| Formula | Space group | Case | Theory | Remark | Mass-weighted atomic displacement between the relaxed -2 and -3 charge states [amu^½ Å] | Largest shift in atomic position between the relaxed -2 and -3 charge states [Å] |
|---|---|---|---|---|---|---|
| monoclinic ZrO2 | P21/c | Ir on Zr's site, net spin 1 μB at charge -2 and 0 μB at charge -3 | hybrid DFT (HSE06) | one charge is never the lowest (negative U) | 2.32 | 0.12 |